Simulation summary

Compound & Symmetry & Case & Theory & Remark & Result \\
\hline
MnRuCoGa & F-43m & - & HSE06 hybrid DFT & - & calculated band gap 0.0 eV \\
GeSb$_2$Te$_4$ & R3m & Ti dopant on a Ge site ($\mathrm{Ti_{Ge}}$), on 1 of 7 sublattice sites & rVV10 & - & substitution energy -0.2 eV \\
RbPt$_2$S$_3$ & R-3m & - & HSE06 hybrid DFT & - & volume 25 Å³/atom \\
RhNi$_2$Te$_6$(10-10) slab & P-31m & 5.8 Å thick layer & DFT (PBEsol) & - & density of states within about 0.2 eV of the Fermi level 0.862 states/eV per atom \\
Cs$_3$PS$_3$ & R3m & neutral Cs vacancy ($\mathrm{V_{Cs}}$), 28-atom simulation cell & DD-RSH-CAM & - & calculated gap between filled and empty levels 2.354 eV; net spin moment of the cell 1 μB; largest spin moment on one atom 0.222 μB \\
CaCo$_2$Si$_2$ & - & (100) surface slab, ≈10 Å thick, Co → Ni substitution at the outermost Co sites & HISS & - & density of states within about 0.2 eV of the Fermi level 0.271 states/eV per atom \\
Ca$_3$SnF$_2$ & Cmcm & Ag dopant on a Ca site ($\mathrm{Ag_{Ca}}$) (4-fold site), on 1 of 12 sublattice sites & r2SCAN meta-GGA & - & lattice constant a 9.004 Å; lattice constant b 12.08 Å; lattice constant c 5.189 Å; mean distance from the doped site to its 4 nearest neighbours 2.919 Å; change in volume per atom 2.899 % \\
CrRh$_8$ & I4/mmm & - & r2SCAN+rVV10 & - & volume 13 Å³/atom \\
TaSn$_2$Se$_6$ & C2/m & - & rVV10 & without LO-TO splitting & highest zone-center phonon frequency 210 cm-1 \\
Al2AsSb & P3m1 & neutral Sb vacancy (site 1 of 2), 32-atom cell & HSE06 hybrid DFT & doubtful & net spin moment of the cell 0.500 μB; largest spin moment on one atom 0.044 μB \\
Au$_5$Zn$_2$Ga$_2$ & C2/m & - & MACE-MPA-0 (machine-learned potential) & - & shear modulus (Hill average) 14.30 GPa; Young's modulus (Hill average) 40.49 GPa; Poisson's ratio (Hill average) 0.416; longitudinal speed of sound in a polycrystal 2.805 km/s; transverse speed of sound in a polycrystal 1.064 km/s; elastic Debye temperature 136.3 K \\
ZrFe$_3$Ge$_2$ & P6$_3$/mmc & Ni dopant on a Fe site ($\mathrm{Ni_{Fe}}$) (14-fold site), on 1 of 18 sublattice sites & r2SCAN meta-GGA & - & density of states within about 0.4 eV of the Fermi level 0.690 states/eV per atom; spin polarisation near the Fermi level -17.82 %; net spin moment of the cell 36.66 μB; largest spin moment on one atom 2.837 μB \\
HfAuCu4 & F-43m & - & r2SCAN+rVV10 & - & density of states within about 0.4 eV of the Fermi level 0.412 states/eV per atom \\
In2MnTeO8 & Cmmm & - & HSE06 hybrid DFT & - & calculated widest gap near the Fermi level 2.053 eV; calculated gap between filled and empty levels 2.053 eV; largest spin moment on one atom 3.013 μB \\
Ba$_2$RuN$_2$ & I4/mmm & neutral Ru vacancy ($\mathrm{V_{Ru}}$), 25-atom simulation cell & PBEsol+DMFT & - & largest lasting moment of a d shell in the paramagnet 0.230 μB; largest instantaneous moment of a d shell 1.455 μB \\
Pd$_6$CuAl$_2$ & Fmmm & - & MS-B86bl & doubtful: it includes the strain energy of another functional's geometry & formation energy -0.6 eV/atom \\
PtNi$_3$Ge$_4$ & Pm & - & PET-OMat-S (machine-learned potential) & - & formation energy -0.3 eV/atom \\
AlGa$_5$Te$_6$ & Cm & - & r2SCAN+D3(BJ) & - & formation energy -0.4 eV/atom \\
ZrNbGa(100) slab & I4/mmm & 9.6 Å thick layer & r2SCAN meta-GGA & - & surface energy 2.3 J/m2 \\
Pd$_8$Cd$_3$Ga & P1 & - & r2SCAN+D3(BJ) & - & formation energy -0.4 eV/atom \\
BaMgAu$_2$Zn$_2$(10-10) slab & P-3m1 & 15.6 Å thick layer & HSE06 hybrid DFT & - & calculated band gap 0.0 eV \\
BaCa$_3$Sr$_2$Fe$_2$O$_{12}$ & P-4 & - & DFT (PBEsol) & doubtful: the cell and its end members may not have kept one structure & energy of mixing from Ba2SrFeO6 and Ca2SrFeO6 in the I4/m structure 7.082 meV/atom \\
Pt$_3$CuAl$_6$(11-20) slab & P3m1 & 6.3 Å thick layer & DFT (PBEsol) & - & calculated band gap 0.0 eV \\
FeRhNi$_2$ & P4/mmm & - & PBEsol+DMFT & - & largest lasting moment of a d shell in the paramagnet 2.491 μB; largest instantaneous moment of a d shell 2.752 μB \\